Computed values

Within PBE, GaAl5N3P3 (space group Cm) is found to have an a-axis length of 12.69 angstrom, a unit cell dimension b of 3.518 angstrom and a cell parameter along the c axis of 8.575 angstrom. Si substituting for In (Si<sub>In</sub>) (site 1 of 2) in defect chalcopyrite ZnIn<sub>2</sub>Te<sub>4</sub> (-1.6% biaxial strain in the (001) plane, 1/10 doping) was studied in PBE, where its a-axis length equals 6.149 angstrom, its cell parameter along the c axis equals 12.78 angstrom, its average nearest-neighbor distance at the 4-coordinate dopant site equals 2.603 angstrom and its change in average atomic volume equals -0.231 %. Within PBE, LaNbInC (lanthanum niobium indium carbide) (space group P6<sub>3</sub>mc, no. 186) is found to have an a-axis length of 3.346 angstrom and a cell parameter along the c axis of 16.59 angstrom. Br substituting for S (Br<sub>S</sub>) in In<sub>4</sub>Se<sub>3</sub>S (space group P3m1, no. 156) (1 of 4 replaced) was studied in PBE+D3(BJ), where its a-axis length equals 4.031 angstrom, its cell parameter along the c axis equals 16.48 angstrom, its average nearest-neighbor distance at the 3-coordinate dopant site equals 2.889 angstrom and its change in average atomic volume equals 1.586 %. Within PBE, a Br-on-S substitution (BrS) in CdZn3SeSTe2 (space group Cm) (1 out of 4) is found to have an a-axis length of 8.617 angstrom, a unit cell dimension b of 8.614 angstrom, a cell parameter along the c axis of 6.023 angstrom, an average nearest-neighbor distance at the 4-coordinate dopant site of 2.893 angstrom and a change in average atomic volume of 3.437 %. Within r²SCAN, a 2D sheet of TiSe<sub>2</sub> (titanium selenide) is found to have an a-axis length of 3.557 angstrom and an out-of-plane distance between the outermost atoms of 3.043 angstrom. Within PBEsol, Sb substituting for Mg (Sb<sub>Mg</sub>) in MgZnSi<sub>2</sub>O<sub>6</sub> (space group R3, no. 146) (1 of 4 replaced) is found to have an a-axis length of 4.770 angstrom, a cell parameter along the c axis of 14.49 angstrom, an average nearest-neighbor distance at the 6-coordinate dopant site of 2.309 angstrom and a change in average atomic volume of 6.509 %. CsLaS<sub>2</sub> (cesium lanthanum sulfide) (space group R-3m, no. 166) was studied in PBEsol, where its a-axis length equals 4.285 angstrom, its cell parameter along the c axis equals 23.78 angstrom, its crystal density equals 4.426 g/cm^3, its mean nearest-neighbour distance equals 3.041 angstrom and its mean nearest-neighbour (NN) distance of lanthanum for a coordination number of 6 equals 2.890 angstrom. Measurements on CsLaS2 (R-3m) find a = 4.306, c = 24.08 Å (α-NaFeO2 type, X-ray diffraction). Within PBEsol, Al substituting for Ge (Al<sub>Ge</sub>) in W<sub>2</sub>MoGeSi<sub>5</sub> (space group P1, no. 1) (1 of 4 replaced) is found to have an a-axis length of 4.555 angstrom, a unit cell dimension b of 4.542 angstrom, a cell parameter along the c axis of 6.435 angstrom, an average nearest-neighbor distance at the 10-coordinate dopant site of 2.637 angstrom and a change in average atomic volume of -0.077 %. AgSnSe<sub>2</sub> (silver tin selenide) (space group R-3m, no. 166) was studied in PBE, where its a-axis length equals 4.065 angstrom, its cell parameter along the c axis equals 19.78 angstrom, its crystal density equals 6.767 g/cm^3, its mean nearest-neighbour distance equals 2.853 angstrom and its shortest interatomic contact equals 2.837 angstrom. In experiments on AgSnSe2 (cubic, Fm-3m), the density is 6.98 g/cm³ (X-ray density). Mg<sub>4</sub>CdO<sub>5</sub> (magnesium cadmium oxide) (space group Immm, no. 71) was studied in PBE, where its a-axis length equals 3.070 angstrom, its unit cell dimension b equals 4.407 angstrom, its cell parameter along the c axis equals 15.55 angstrom, its crystal density equals 4.573 g/cm^3, its mean nearest-neighbour distance equals 2.120 angstrom and its mean nearest-neighbour (NN) distance of cadmium for a coordination number of 6 equals 2.297 angstrom. Cd substituting for Al (Cd<sub>Al</sub>) (next to 5 Al and 7 Cu) in Cu<sub>3</sub>Al<sub>4</sub> intermetallic (space group C2/m, no. 12) (1 of 20 replaced) was studied in PBE, where its a-axis length equals 8.793 angstrom, its unit cell dimension b equals 2.888 angstrom, its cell parameter along the c axis equals 7.937 angstrom, its average nearest-neighbor distance at the 12-coordinate dopant site equals 2.802 angstrom and its change in average atomic volume equals 1.108 %.